| compound | space group | theory | remark | result |
|---|---|---|---|---|
| Ba4Sn2Sb5 | P2/m | r²SCAN+SOC | doubtful: it includes the strain energy of another functional's geometry | formation energy -0.85 eV/atom |
| Rb2KCu3Sb2 | R-3m | DFT (PBEsol) | - | onset of strong absorption (10 per μm) 1.683 eV; reflectance at 589 nm 41.37 %; refractive index at 589 nm 3.916; extinction coefficient at 589 nm 1.596; refractive index at 193 nm 0.941; extinction coefficient at 193 nm 1.562 |